Relaxed structures from a DFT study of these cases, among others:
- the reaction O(surface) + 2 HBr(g) → 2 Br(surface) + H2O(g) on initially bare tetragonal SrTiO3(001), TiO2-ended, after replacing 0.8 O per nm² by 2 Br each
- the reaction O(surface) + Br2(g) → 2 Br(surface) + 1/2 O2(g) on initially bare tetragonal SrTiO3(001), TiO2-ended, after replacing 0.8 O per nm² by 2 Br each
- the reaction O(surface) + 2 HBr(g) → 2 Br(surface) + H2O(g) on initially bare tetragonal SrTiO3(001), TiO2-ended, after replacing 2.5 O per nm² by 2 Br each
- the reaction O(surface) + Br2(g) → 2 Br(surface) + 1/2 O2(g) on initially bare tetragonal SrTiO3(001), TiO2-ended, after replacing 2.5 O per nm² by 2 Br each
- the removal of one surface atom as SrBr2(g) on initially bare tetragonal SrTiO3(001), TiO2-ended, after replacing 2.5 O per nm² by 2 Br each
- the removal of one surface atom as TiBr4(g) on initially bare tetragonal SrTiO3(001), TiO2-ended, after replacing 2.5 O per nm² by 2 Br each
- the reaction O(surface) + 2 HBr(g) → 2 Br(surface) + H2O(g) on initially bare tetragonal SrTiO3(001), TiO2-ended, after replacing 5.0 O per nm² by 2 Br each
- the reaction O(surface) + Br2(g) → 2 Br(surface) + 1/2 O2(g) on initially bare tetragonal SrTiO3(001), TiO2-ended, after replacing 5.0 O per nm² by 2 Br each

They can include metastable forms and reference structures, such as a clean host or a free molecule. Learned potentials proposed many of the starting structures, and made any amorphous part.

The surface at one coverage (Br2O63Sr16Ti24), relaxed in r2SCAN+rVV10 with the first 40 atoms held:
105
Lattice="11.0046 0 0 0 11.0046 0 0 0 27" pbc="T T F"
O 1.368 1.44 2.019
O 4.113 1.425 2.011
O 6.871 1.44 2.019
O 9.615 1.425 2.011
O 1.376 4.192 2.007
O 4.133 4.176 2
O 6.878 4.192 2.007
O 9.636 4.176 2
O 1.368 6.943 2.019
O 4.113 6.928 2.011
O 6.871 6.943 2.019
O 9.615 6.928 2.011
O 1.376 9.694 2.007
O 4.133 9.679 2
O 6.878 9.694 2.007
O 9.636 9.679 2
Ti 2.747 2.672 2.094
Ti 8.249 2.672 2.094
Ti 5.495 5.42 2.092
Ti 10.997 5.42 2.092
Ti 2.747 8.175 2.094
Ti 8.249 8.175 2.094
Ti 5.495 10.922 2.092
Ti 10.997 10.922 2.092
Sr -0.001 2.709 3.84
Sr 5.502 2.709 3.84
Sr 2.739 5.46 3.839
Sr 8.241 5.46 3.839
Sr -0.001 8.211 3.84
Sr 5.502 8.211 3.84
Sr 2.739 10.963 3.839
Sr 8.241 10.963 3.839
O 5.492 0.015 3.94
O 10.994 0.015 3.94
O 2.755 2.787 3.94
O 8.258 2.787 3.94
O 5.492 5.518 3.94
O 10.994 5.518 3.94
O 2.755 8.29 3.94
O 8.258 8.29 3.94
O 9.73 7.007 5.828
O 1.454 1.331 5.869
O 6.973 1.318 5.869
O 4.204 1.504 5.873
O 9.722 1.498 5.876
Ti 2.754 2.669 5.883
Ti 8.254 2.673 5.886
O 6.779 4.067 5.911
O 4.021 4.252 5.886
O 9.529 4.257 5.901
Ti 5.478 5.421 5.888
Ti 10.973 5.45 5.906
O 1.459 6.825 5.892
O 6.97 6.81 5.897
O 4.215 6.993 5.881
Ti 2.764 8.186 5.88
Ti 8.246 8.172 5.909
O 1.284 9.578 5.899
O 4.029 9.731 5.893
O 9.543 9.748 5.932
Ti 10.987 10.935 5.885
O 1.269 4.093 5.969
O 6.82 9.544 5.973
Ti 5.487 10.936 5.981
O 0.021 0.056 7.84
O 5.473 0.054 7.813
O 2.759 2.753 7.844
O 8.277 2.759 7.829
O 5.463 5.528 7.843
Sr 0.023 8.256 7.844
O 2.748 8.259 7.837
Sr 5.507 2.674 7.925
Sr 10.986 2.688 7.909
Sr 8.2 5.431 7.886
Sr 2.755 5.468 7.894
O 10.881 5.655 7.9
O 8.41 8.098 7.91
Sr 5.441 8.246 7.926
Sr 2.762 10.95 7.919
Sr 8.204 10.996 7.905
O 6.873 9.653 9.619
O 4.13 1.399 9.732
O 6.899 1.42 9.693
Ti 8.234 2.643 9.687
Ti 2.75 2.651 9.676
O 1.394 4.159 9.732
O 6.869 4.173 9.74
O 9.644 4.2 9.719
Ti 0.066 5.342 9.734
Ti 5.489 5.404 9.686
O 1.336 6.931 9.712
O 6.892 6.923 9.729
Ti 2.72 8.155 9.686
Ti 8.063 8.341 9.725
O 9.638 9.643 9.694
O 4.133 9.669 9.708
Ti 10.987 10.911 9.68
O 1.395 1.436 9.783
O 9.633 1.418 9.778
O 4.126 4.157 9.773
O 4.094 6.922 9.784
O 1.375 9.686 9.757
Ti 5.366 10.979 9.972
Br 9.653 6.935 11.345
Br 5.58 10.976 12.375

The surface at one coverage (Br6O61Sr16Ti24), relaxed in r2SCAN+rVV10 with the first 40 atoms held:
107
Lattice="11.0046 0 0 0 11.0046 0 0 0 27" pbc="T T F"
O 1.368 1.44 2.019
O 4.113 1.425 2.011
O 6.871 1.44 2.019
O 9.615 1.425 2.011
O 1.376 4.192 2.007
O 4.133 4.176 2
O 6.878 4.192 2.007
O 9.636 4.176 2
O 1.368 6.943 2.019
O 4.113 6.928 2.011
O 6.871 6.943 2.019
O 9.615 6.928 2.011
O 1.376 9.694 2.007
O 4.133 9.679 2
O 6.878 9.694 2.007
O 9.636 9.679 2
Ti 2.747 2.672 2.094
Ti 8.249 2.672 2.094
Ti 5.495 5.42 2.092
Ti 10.997 5.42 2.092
Ti 2.747 8.175 2.094
Ti 8.249 8.175 2.094
Ti 5.495 10.922 2.092
Ti 10.997 10.922 2.092
Sr -0.001 2.709 3.84
Sr 5.502 2.709 3.84
Sr 2.739 5.46 3.839
Sr 8.241 5.46 3.839
Sr -0.001 8.211 3.84
Sr 5.502 8.211 3.84
Sr 2.739 10.963 3.839
Sr 8.241 10.963 3.839
O 5.492 0.015 3.94
O 10.994 0.015 3.94
O 2.755 2.787 3.94
O 8.258 2.787 3.94
O 5.492 5.518 3.94
O 10.994 5.518 3.94
O 2.755 8.29 3.94
O 8.258 8.29 3.94
O 9.581 6.815 5.832
O 9.702 9.584 5.802
O 4.084 1.318 5.949
O 9.558 1.328 5.912
Ti 8.231 2.693 5.945
O 4.178 4.099 5.897
O 9.693 4.09 5.904
O 1.408 4.222 5.943
O 6.92 4.195 5.883
Ti 5.497 5.474 5.906
Ti 10.972 5.472 5.875
O 4.057 6.831 5.887
O 6.799 6.945 5.913
O 1.321 6.959 5.921
Ti 2.758 8.215 5.865
O 4.182 9.583 5.877
O 1.442 9.694 5.921
O 6.928 9.721 5.878
Ti 5.49 10.94 5.876
Ti 10.973 10.952 5.93
O 1.3 1.436 5.955
O 6.808 1.438 5.969
Ti 2.748 2.727 5.982
Ti 8.255 8.229 5.96
Sr 8.225 5.499 7.699
Sr 2.709 0.022 7.792
Sr 10.983 2.732 7.825
O 2.761 2.808 7.829
Sr 2.754 5.488 7.81
O 2.807 8.258 7.84
O 8.361 8.308 7.76
Sr 10.976 8.263 7.767
Sr 8.246 10.915 7.848
Sr 5.49 2.807 7.884
O 8.282 2.829 7.851
O 5.511 5.513 7.885
O 10.88 5.64 7.918
O 5.509 10.825 7.913
O 10.866 10.86 7.878
Sr 5.654 8.188 7.972
O 6.861 1.316 9.61
O 9.646 1.335 9.613
O 1.431 1.38 9.616
Ti 2.653 8.326 9.638
O 1.28 9.57 9.621
Ti 5.285 0.027 9.707
O 4.136 1.448 9.686
O 1.257 4.073 9.687
O 4.05 4.179 9.717
O 1.396 6.863 9.722
Ti 0.178 0.179 9.847
Ti 8.175 2.482 9.789
O 9.393 4.543 9.79
Ti 0.155 5.448 9.752
Ti 5.299 5.553 9.831
O 7.135 6.447 9.839
O 4.194 6.953 9.766
O 4.013 9.693 9.816
O 6.882 4.001 9.854
Ti 2.813 2.796 9.957
Br 7.05 9.519 10.656
Ti 7.955 5.222 10.84
Br 9.922 6.738 11.705
Br 10.716 10.686 12.137
Br 2.682 2.753 12.324
Br 8.494 2.961 12.274
Br 5.854 5.506 12.39

The surface at one coverage (Br12O58Sr16Ti24), relaxed in r2SCAN+rVV10 with the first 40 atoms held:
110
Lattice="11.0046 0 0 0 11.0046 0 0 0 27" pbc="T T F"
O 1.368 1.44 2.019
O 4.113 1.425 2.011
O 6.871 1.44 2.019
O 9.615 1.425 2.011
O 1.376 4.192 2.007
O 4.133 4.176 2
O 6.878 4.192 2.007
O 9.636 4.176 2
O 1.368 6.943 2.019
O 4.113 6.928 2.011
O 6.871 6.943 2.019
O 9.615 6.928 2.011
O 1.376 9.694 2.007
O 4.133 9.679 2
O 6.878 9.694 2.007
O 9.636 9.679 2
Ti 2.747 2.672 2.094
Ti 8.249 2.672 2.094
Ti 5.495 5.42 2.092
Ti 10.997 5.42 2.092
Ti 2.747 8.175 2.094
Ti 8.249 8.175 2.094
Ti 5.495 10.922 2.092
Ti 10.997 10.922 2.092
Sr -0.001 2.709 3.84
Sr 5.502 2.709 3.84
Sr 2.739 5.46 3.839
Sr 8.241 5.46 3.839
Sr -0.001 8.211 3.84
Sr 5.502 8.211 3.84
Sr 2.739 10.963 3.839
Sr 8.241 10.963 3.839
O 5.492 0.015 3.94
O 10.994 0.015 3.94
O 2.755 2.787 3.94
O 8.258 2.787 3.94
O 5.492 5.518 3.94
O 10.994 5.518 3.94
O 2.755 8.29 3.94
O 8.258 8.29 3.94
O 6.955 1.308 5.849
O 4.211 1.477 5.829
Ti 2.758 8.234 5.816
O 1.437 1.288 5.883
O 9.729 1.423 5.932
Ti 2.764 2.737 5.936
O 1.288 4.066 5.854
O 9.573 4.202 5.93
O 4.032 4.28 5.855
Ti 0.016 5.46 5.91
Ti 5.46 5.47 5.908
O 1.463 6.827 5.934
O 6.915 6.801 5.944
O 9.703 6.931 5.925
O 4.195 7.032 5.939
Ti 8.206 8.247 5.945
O 1.281 9.54 5.926
O 6.782 9.542 5.872
O 3.969 9.719 5.937
Ti 0.012 10.984 5.893
Ti 8.232 2.684 5.981
O 6.758 4.096 6.032
O 9.573 9.73 5.96
Ti 5.457 10.999 5.961
O 2.812 2.763 7.733
Sr 8.327 5.498 7.745
Sr 10.832 8.289 7.742
O 5.451 0.022 7.771
Sr 2.789 0.231 7.837
O 8.264 2.643 7.817
Sr 10.971 2.717 7.769
O 8.241 8.285 7.801
Sr 5.499 2.637 7.923
Sr 2.694 5.263 7.948
O 0.147 5.419 7.928
Sr 5.633 8.346 7.875
Sr 8.121 10.994 7.875
O 5.2 5.592 8.002
O 0.22 11.003 8.062
Br 2.674 8.3 8.623
O 6.987 4.165 9.443
O 6.971 6.879 9.521
O 9.705 4.008 9.635
O 9.748 6.895 9.632
O 9.622 9.559 9.642
Ti 5.818 5.488 9.715
O 9.389 1.261 9.787
O 6.779 1.464 9.835
Ti 10.797 5.471 9.843
O 6.944 9.614 9.821
Ti 10.705 0.035 9.881
Ti 8.321 8.208 9.943
Ti 8.286 2.803 9.95
O 1.618 5.796 10.209
Br 1.255 2.074 10.42
Br 4.186 3.758 10.563
Ti 6.216 0.009 10.673
Br 3.843 10.863 10.714
Br 4.539 7.097 11.314
O 0.565 10.282 11.373
Ti 2.079 6.195 11.961
Br 8.072 3.214 12.28
Br 8.194 7.795 12.258
Br 10.747 5.322 12.432
O 1.69 7.857 12.404
Ti 1.088 9.521 12.873
Br 6.772 10.99 12.937
Br 2.969 4.994 13.798
Br 2.761 10.727 13.999
Br 10.374 9.394 14.453

The surface at one coverage (Br12O58Sr16Ti24), relaxed in r2SCAN+rVV10 with the first 40 atoms held:
110
Lattice="11.0046 0 0 0 11.0046 0 0 0 27" pbc="T T F"
O 1.368 1.44 2.019
O 4.113 1.425 2.011
O 6.871 1.44 2.019
O 9.615 1.425 2.011
O 1.376 4.192 2.007
O 4.133 4.176 2
O 6.878 4.192 2.007
O 9.636 4.176 2
O 1.368 6.943 2.019
O 4.113 6.928 2.011
O 6.871 6.943 2.019
O 9.615 6.928 2.011
O 1.376 9.694 2.007
O 4.133 9.679 2
O 6.878 9.694 2.007
O 9.636 9.679 2
Ti 2.747 2.672 2.094
Ti 8.249 2.672 2.094
Ti 5.495 5.42 2.092
Ti 10.997 5.42 2.092
Ti 2.747 8.175 2.094
Ti 8.249 8.175 2.094
Ti 5.495 10.922 2.092
Ti 10.997 10.922 2.092
Sr -0.001 2.709 3.84
Sr 5.502 2.709 3.84
Sr 2.739 5.46 3.839
Sr 8.241 5.46 3.839
Sr -0.001 8.211 3.84
Sr 5.502 8.211 3.84
Sr 2.739 10.963 3.839
Sr 8.241 10.963 3.839
O 5.492 0.015 3.94
O 10.994 0.015 3.94
O 2.755 2.787 3.94
O 8.258 2.787 3.94
O 5.492 5.518 3.94
O 10.994 5.518 3.94
O 2.755 8.29 3.94
O 8.258 8.29 3.94
O 6.862 1.391 5.739
O 9.681 1.439 5.81
O 1.346 4.135 5.819
O 6.823 9.562 5.757
O 9.65 9.607 5.808
Ti 5.469 10.948 5.849
O 1.345 1.387 5.875
O 4.196 1.42 5.906
Ti 8.228 2.568 5.925
O 6.861 4.108 5.92
O 4.126 4.169 5.879
Ti 5.508 5.441 5.884
Ti 10.97 5.454 5.89
O 1.407 6.923 5.882
O 4.124 6.933 5.937
O 6.897 6.879 5.914
O 9.635 6.901 5.94
Ti 2.732 8.278 5.922
Ti 8.223 8.325 5.918
O 1.321 9.62 5.891
O 4.151 9.641 5.905
Ti 10.986 10.943 5.852
Ti 2.728 2.63 5.958
O 9.613 4.145 6.012
Sr 2.728 5.477 7.629
Sr 0.058 2.807 7.712
Sr 5.453 2.768 7.733
Sr 8.215 5.476 7.665
O 2.701 2.951 7.822
O 0.157 5.564 7.834
Sr 5.463 8.147 7.758
Sr 0.013 8.152 7.752
O 5.529 5.507 7.864
O 8.112 2.572 7.962
O 2.718 8.243 8.001
O 8.206 8.302 7.958
Br 6.109 10.956 8.334
Br 10.587 10.997 8.428
Br 2.963 0.612 9.415
O 9.702 4.025 9.432
O 3.83 6.461 9.635
O 9.373 6.574 9.565
Ti 8.227 2.986 9.729
O 4.343 3.839 9.73
O 1.404 4.18 9.741
O 7.027 4.326 9.694
Ti 2.768 3.029 9.837
Ti 5.434 5.411 9.794
Ti 10.903 5.41 9.752
Ti 2.824 7.971 9.819
Ti 8.33 8.041 9.767
O 1.024 7.068 9.915
O 6.539 7.096 9.897
O 4.364 8.848 10.558
O 9.827 8.887 10.623
O 1.58 9.319 10.644
O 7.125 9.352 10.663
Br 6.559 1.748 11.239
Br 10.024 1.86 11.323
Ti 0.378 8.237 11.355
Ti 5.914 8.255 11.353
Br 10.726 5.609 12.241
Sr 2.932 10.563 12.224
Br 2.693 2.63 12.319
Br 5.305 5.649 12.278
Sr 8.451 10.523 12.287
Br 2.505 7.463 12.771
Br 7.988 7.522 12.872
Br 0.104 9.79 13.519
Br 5.524 9.808 13.496
